First-principles data

Task: estimate the MACE-MPA-0 (machine-learned potential) result for ZrHfN2 [P4/mmm] (in the unit cell of ZrTiN2).
Answer: B_0 397 GPa

Q: What does PBE give for Sc5Al2N7 [R-3m] (ε_biax = +0.5% in the (0001) plane)?
A: The strain energy E_s is 0.746 meV per atom and the half-trace of the in-plane stress tensor (compression negative) is 2.467 GPa.